Computed values

## monoclinic Ni4Cu3In3 intermetallic (P2/m)
MACE-MPA-0 (machine-learned potential) results
E_f: 0.03 eV atom⁻¹